Simulation summary

r2SCAN+rVV10 with HSE06 band edges run on C2/m NbAs2(001) on Pmc21 AlGaN2(010) [wurtzite (10-10)] (remark: this method failed a lab check: a barrier's change between two metals on one substrate) finished: electron Schottky barrier = 2.07 eV, hole Schottky barrier = 2.32 eV